DFT results

At the DFT-PBEsol level, Cd$_{2}$MgS$_{3}$ (space group No. 71) (+3% [010]/[001] shear strain) shows a strain energy E$_{s}$ of 2.033 meV/atom and a shear stress σ$_{s}$ of 1.138 GPa.
At the SevenNet-l3i5 (machine-learned potential) level, PrTeF (space group No. 129) shows a wavenumber of the lowest-lying optical phonon at the Brillouin zone centre (negative if imaginary) of 65.64 cm^-1.
According to vdW-DF3-opt2, CuAlBi (space group P63mc) has a calculated electronic band gap of 0.0 eV.
According to PET-OMat-S+D3(BJ) (machine-learned potential), ZrTe2S6 (space group C2/m) (-3% biaxial strain in the (001) plane, other dimensions held) has a strain energy E$_{s}$ of 11.22 meV/atom and an average in-plane stress (σ$_{xx}$ + σ$_{yy}$)/2 (tensile > 0) of -2.781 GPa.